DFT results

r2SCAN+rVV10 gives As2Se3 (C2/m) an average Bader volume of As of 18.6 Å3 and an average Bader volume of Se of 27.9 Å3. DFT-r2SCAN predicts that CrFeN2 (I-42d) has an average Bader volume of Fe of 10.0 Å3, an average Bader volume of Cr of 8.6 Å3 and an average Bader volume of N of 12.3 Å3. DFT-r2SCAN gives AuAlSn (C2/m) an average Bader volume of Au of 30.0 Å3, an average Bader volume of Al of 8.4 Å3 and an average Bader volume of Sn of 23.5 Å3. DFT-r2SCAN predicts that Ga3MgBa (Cmcm) has an average Bader volume of Ba of 27.4 Å3, an average Bader volume of Mg of 10.2 Å3 and an average Bader volume of Ga of 30.0 Å3. DFT-r2SCAN gives AgAu12Al6 (R-3) an average Bader volume of Ag of 16.7 Å3, an average Bader volume of Au of 22.4 Å3 and an average Bader volume of Al of 7.2 Å3. r2SCAN+U predicts that Cu5Mn2P4O18H2 (P-1) has an average Bader volume of Cu of 10.2 Å3, an average Bader volume of Mn of 10.7 Å3, an average Bader volume of H of 1.7 Å3, an average Bader volume of P of 2.7 Å3 and an average Bader volume of O of 13.4 Å3. DFT-r2SCAN gives Zn7Au4Mn (P-1) an average Bader volume of Mn of 12.8 Å3, an average Bader volume of Au of 20.3 Å3 and an average Bader volume of Zn of 12.8 Å3. DFT-r2SCAN gives Sn3AuPd4Ba2 (P-4m2) an average Bader volume of Ba of 26.0 Å3, an average Bader volume of Pd of 23.3 Å3, an average Bader volume of Au of 24.9 Å3 and an average Bader volume of Sn of 23.8 Å3. r2SCAN+rVV10 gives rock salt CsCl (Fm-3m) an average Bader volume of Cs of 40.0 Å3 and an average Bader volume of Cl of 39.6 Å3. DFT-r2SCAN predicts that Pd4Ni5Co2 (C2/m) has an average Bader volume of Co of 10.7 Å3, an average Bader volume of Ni of 10.9 Å3 and an average Bader volume of Pd of 14.9 Å3. DFT-r2SCAN predicts that Ni5FeV2 (Pbam) has an average Bader volume of V of 9.3 Å3, an average Bader volume of Fe of 11.3 Å3 and an average Bader volume of Ni of 11.8 Å3. DFT-r2SCAN predicts that PdIr5Zr6 (P2/m) has an average Bader volume of Zr of 12.9 Å3, an average Bader volume of Ir of 23.5 Å3 and an average Bader volume of Pd of 19.8 Å3. DFT-r2SCAN gives Mn10NiN8 (C2/m) an average Bader volume of Ni of 11.0 Å3, an average Bader volume of Mn of 9.8 Å3 and an average Bader volume of N of 10.2 Å3. r2SCAN+rVV10 predicts that C5H5Cs (Pnma) has an average Bader volume of Cs of 36.6 Å3, an average Bader volume of C of 12.2 Å3 and an average Bader volume of H of 7.2 Å3. DFT-r2SCAN gives Sc4ON (Imma) an average Bader volume of Sc of 13.9 Å3, an average Bader volume of O of 12.8 Å3 and an average Bader volume of N of 15.3 Å3. DFT-r2SCAN predicts that GaZr5Sb2 (I4/mcm) has an average Bader volume of Zr of 17.7 Å3, an average Bader volume of Ga of 22.0 Å3 and an average Bader volume of Sb of 30.3 Å3.